At the TASK level, AgCoF4 (Cmmm) (remark: not the ground state) shows a largest local magnetic moment (spin contribution) of 3.244 Bohr magnetons. According to r²SCAN+D3(BJ), AuAsTe(0 0 1) surface (C2/m) (slab thickness = 6.6 Å) has an EA of 4.4 eV. At the r²SCAN level, TiNbCo4Al2 (P-4m2) shows a unit cell dimension a of 3.538 Å and a c-axis lattice parameter of 8.045 Å. According to WC, CoAgCu4 (P4mm) has a DOS within ~0.2 eV of E_F of 0.636 states/eV per atom, a spin polarisation near the Fermi level of -55.18 % and a largest local magnetic moment (spin contribution) of 1.673 Bohr magnetons. At the GGA-PBEsol level, RhMn2NiSe8 (C2/m) (remark: not the ground state; doubtful: it includes the strain energy of another functional's geometry) shows a mixing energy relative to RhNi3Se8 and RhMn3Se8 in the P-3m1 structure of 17.79 meV per atom. At the GGA-PBEsol level, Co4NiAl5 (P4/mmm) shows a V/N of 11 Å^3/atom. At the GGA-PBEsol level, TaV4Mo5 (P4/mmm) (remark: without LO-TO splitting) shows a maximum zone-center phonon frequency (no LO-TO splitting) of 315 cm⁻¹. According to r²SCAN, InNiBi(1 1 0) surface (F-43m) (slab thickness = 9.0 Å) has a γ_surf of 0.6 J m⁻². At the HSE level, rock salt NpTe(1 1 0) surface (slab thickness = 10.8 Å) shows a total magnetic moment per atom of 2.3 μB per atom. At the HSE level, a thin film exposing the (11-20) face of MgHfAs2 (thickness t ≈ 8 Å (ordered-cell indices), Sb substitution at the outermost As sites) shows a calculated VBM–CBM gap of 0.0 eV. According to HSE, the (0001) surface of Ta3Mo4 (R-3m) (6.5 Å film) has a work function φ of 3.6 eV. At the B3PW91 level, Pt on the Ni site (site 1 of 2) in Mg2Ni3O8 (C2/m) (site fraction 1/6) shows a calculated largest energy gap near the Fermi level of 2.737 eV and a calculated E_LUMO − E_HOMO of 2.737 eV. At the HSE level, La6BiSbO6 (Cm) (remark: doubtful: it includes the strain energy of another functional's geometry) shows a mixing energy relative to La3BiO3 and La3SbO3 in the C2/m structure of 0.397 meV per atom. At the MACE-MPA-0 (machine-learned potential) level, a sheet of Zr6S3Se8Cl (far pair) shows an energy of the pair relative to the two isolated defects of 0.230 eV. At the WC level, LaPo (Fm-3m) shows a DOS within ~0.4 eV of E_F of 0.818 states/eV per atom. According to GGA-PBEsol, Hf2As(10-10) surface (P-62m) (slab thickness = 12.5 Å) has a γ_surf of 1.6 J m⁻².